{"compound": "Pb4Si4C5Ge3", "space_group": "Pm", "method": "r²SCAN", "formation energy [eV/atom]": 0.68}
{"compound": "monoclinic intermetallic Sc2Nb2AuAg", "space_group": "Cm", "system": "(010) surface plane, 9.1 Å film", "method": "PBE", "mean distance to the nearest neighbour [Å]": 2.766, "distance between the film's outermost nuclei [Å]": 7.635, "shortest distance between two atoms [Å]": 2.518}
{"compound": "monoclinic TaMo3S6Se2", "space_group": "Pm", "system": "neutral Mo_i center, 24-atom cell", "method": "PBE+D3(BJ)", "remark": "doubtful: the cells may differ in a second way, such as a distortion that only some of them made, so their differences needn't come from the stated change", "largest shift of a host atom [Å]": 2.983}
{"compound": "trigonal magnesium cadmium zinc telluride (Mg2CdZnTe4)", "space_group": "P3m1", "system": "neutral Zn_Cd center, 32-atom cell, from the pure elements", "method": "PBE", "formation energy [eV]": 0.01}
{"compound": "tetragonal MoPO5", "space_group": "P4/n", "system": "Sn_P center, 1 in 4", "method": "PBEsol", "net spin moment of the cell [μB]": 2.999, "largest spin moment on one atom [μB]": 0.591}
{"compound": "trigonal lanthanum yttrium lutetium oxide (LaY2LuO6)", "space_group": "P3m1", "system": "neutral Lu_i center, 30-atom cell, from the pure elements", "method": "PBE", "remark": "doubtful: it includes the strain energy of another functional's geometry", "formation energy [eV]": 4.60}
{"compound": "InAlAsSb", "space_group": "Pmm2", "system": "Hg substituting for In, 1 in 8", "method": "PBE", "calculated gap between filled and empty levels [eV]": 0.000}
{"compound": "orthorhombic hafnium titanium silicide (HfTiSi4)", "space_group": "F222", "method": "PBEsol", "lattice constant a [Å]": 4.894, "lattice constant b [Å]": 8.379, "lattice constant c [Å]": 8.689}
{"compound": "orthorhombic BaScO2I", "space_group": "Cmcm", "system": "(100) surface plane, 12.1 Å film", "method": "PBEsol", "ionization energy [eV]": 6.08}
{"compound": "monoclinic tin platinum selenide (SnPtSe4)", "space_group": "P2/m", "method": "PBE+D3(BJ)", "volume [Å³/atom]": 22.5}
{"compound": "Suzuki phase Na6MnCl8", "method": "PBE", "formation energy [eV/atom]": -1.71}
{"compound": "cubic chromium vanadium oxide (Cr2VO4)", "space_group": "Fd-3m", "method": "PBE", "density of states within about 0.4 eV of the Fermi level [states/eV per atom]": 0.445, "spin polarisation near the Fermi level [%]": 62.19, "largest spin moment on one atom [μB]": 3.041}